Task: estimate the r2SCAN+U result for BaSrCrAmO<sub>6</sub> (No. 15).
Answer: mean atomic volume 13.7 Å3/atom

Q: What does DFT (r2SCAN) give for K<sub>2</sub>(OH)Br (No. 11)?
A: The VB1–VB2 splitting is 0.00 eV.

Task: estimate the DFT (r2SCAN) result for Ba<sub>7</sub>Bi(BO<sub>3</sub>)<sub>6</sub> (No. 148).
Answer: zz component of the Bi electric-field-gradient tensor in its principal axis system 2.31 ×10²¹ V/m², η<sub>Q</sub>(Bi) 0.00, unsigned quadrupole coupling constant (QCC) of Bi 23.6 MHz, highest-frequency Bi NQR line 3.93 MHz, zz component of the B electric-field-gradient tensor in its principal axis system 3.01 ×10²¹ V/m² and η<sub>Q</sub>(B) 0.34

Task: estimate the DFT (r2SCAN) result for CaCe<sub>2</sub>Se<sub>2</sub>F<sub>4</sub> (No. 139).
Answer: F 2p orbital occupancy per atom 5.7 and normalized first moment of the occupied F 2p projected density of states about the VBM -6.64 eV

Task: estimate the DFT (r2SCAN) result for NbVCr (No. 74).
Answer: density of states at the Fermi energy 0.45 per eV per atom

Task: estimate the DFT (r2SCAN) result for niobium diphosphide (No. 12).
Answer: density of states at the Fermi energy 0.041 per eV per atom

In the lab, CdF2 (Fm-3m) shows a shear modulus of 33 GPa, a Poisson's ratio of 0.358 (fluorite, 295 K, Hill average of single-crystal constants, ultrasonic pulse), a density of 6.33 g/cm³ (298 K) and a bulk modulus of 100.53 GPa (fluorite, 295 K, isothermal, ultrasonic pulse).
Q: What does DFT (r2SCAN) give for fluorite cadmium fluoride?
A: The elastic shear modulus is 34.5 GPa, the Young's modulus E is 94.0 GPa, the Poisson ratio is 0.36, the ρ is 6.39 g/cm³, the bulk modulus −V(∂P/∂V) is 113 GPa and the universal anisotropy factor A<sub>U</sub> is 1.0.

Task: estimate the DFT (r2SCAN) result for CuZrTiO<sub>5</sub> (No. 19).
Answer: electron DOS mass m<sub>de</sub> 7.3 mₑ, effective conduction band density of states (300 K) 5e+20 per cm³, gap to the next-higher conduction band in the same spin channel 0.00 eV, hole effective mass 11 mₑ, m*<sub>DOS</sub>,h 11 mₑ and effective density of states at the valence band edge at 300 K 8.7e+20 per cm³